First-principles data

hydrogen interstitial (H_i) in a-In-Sn-Zn-O with In:Sn:Zn = 1:1:1, mean value over the sites; HSE06 (relaxed in HSE06) (remark: a learned potential made the glass; not checked against measurements; some of its traps are shallow in r2SCAN, and may ionise in a larger cell); energy change from the hydride to a hydroxyl with two neighboring trapped electrons at charge -1: -0.56 eV
a-Ga-Zn-O (Ga:Zn = 1:5) containing an H_i defect, mean value over the sites; DFT-HSE06 (remark: a learned potential made the glass; not checked against measurements; some of its traps are shallow in r2SCAN, and may ionise in a larger cell); energy change from the hydride to a hydroxyl with two neighboring trapped electrons at charge -1: -0.04 eV